Calculated properties

Compound & Space group & Case & Functional & Result & experimental value \\
\hline
SrNi2Si & R-3m & (10-14)-oriented surface, spin-restricted & DFT-r2SCAN & specific surface energy 1.22 J/m^2 & - \\
SrMgI4 & Pnma & - & r²SCAN+rVV10 & computed E_g 3.98 eV & - \\
BaCaAg4 & P6/mmm & (10-13) surface & DFT-r2SCAN & specific surface energy 0.66 J/m^2 & - \\
Sn3Sb2Te2 & R-3m & - & DFT-r2SCAN & ρ 6.67 g cm⁻³; energy above the convex hull of competing phases 87 meV atom⁻¹; DOS(E_F) 0.44 per eV per atom & - \\
MoO3-II & P21/m & orbitals: Mo O & r²SCAN+rVV10 & computed isolated monolayer bandgap 2.21 eV & - \\
YMgAu2 & Fm-3m & - & DFT-r2SCAN & magnetic moment 0.00 μB per atom & - \\
Tl2O & P-3m1 & - & rev-vdW-DF2 & ΔE_f -0.64 eV per atom & Tl2O (R-3m): formation enthalpy -41.9 kcal/mol (298 K) \\
WTe7O24 & R-3 & - & DFT-HSE06 & HSE06 lattice thermal conductivity in the a direction at 300 K from the phonon BTE 27.80 W m-1 K-1; BTE-calculated LTC along the b axis at 300 K using HSE06 27.80 W m-1 K-1; lattice thermal conductivity along the c axis at 300 K (BTE, HSE06) 40.23 W m-1 K-1; mean free path above which phonons carry half of the heat at 300 K (Boltzmann transport, HSE06) 82.6 nm; Tr(κ_L)/3 of the isotope-pure crystal at 300 K from the phonon Boltzmann equation with HSE06 32.60 W m-1 K-1; 4ph share of the total scattering rate of heat-carrying phonons at 300 K (HSE06 phonon BTE) 2.0 % & - \\
CaAcSb2 & P63/mmc & - & DFT-r2SCAN & shear modulus G 24 GPa; Young's modulus 60 GPa & - \\
ZnCN2 & R-3m & - & DFT-r2SCAN & shear modulus G 34 GPa; Young's modulus 93 GPa & - \\
Gd3ScO6 & Cmc21 & (221)-oriented surface & DFT-r2SCAN & specific surface energy 1.14 J/m^2 & - \\
ordered Sr0.5Ca0.5CoN & Pmmm & temperature: 300 & DFT-r2SCAN & four-phonon contribution to the total scattering rate of heat-carrying phonons at 300 K (BTE, r2SCAN) 8.9 %; phonon mean free path at 50% cumulative lattice thermal conductivity at 300 K (BTE, r2SCAN) 45.7 nm & - \\